Computed values

barium yttrium zirconium oxide Ba2YZrO6 (space group C2/m), under 20 GPa by LDA (remark: doubtful: the average over energy may be far from the value at the Fermi level itself, and can even change the other way) => density of states within about 0.2 eV of the Fermi energy 1.014 states/eV per atom